{"formula": "3-atom iridium cluster adsorbed on the (2×1)-reconstructed Si(100) surface passivated by one NH2 and one H per dimer, with all NH2 aligned on one side of the row", "case": "lowest-energy configuration found, surface reaction allowed", "xc": "r²SCAN+rVV10", "remark": "may include a change of the surface itself; an atom lies within the surface; it reacts with the surface, and a lower structure may well be missing", "d_min(Ir-Ir) in the cluster [Å]": 2.73, "d_min(H_surf) [Å]": 1.61, "cluster net charge from Bader analysis [e]": -3.77, "net spin magnetization of the cluster by Hirshfeld partitioning [Bohr magnetons]": 0.0, "metal–support adhesion energy of the whole cluster, with the free cluster held in its adsorbed shape (positive if bound) [eV]": 13.74}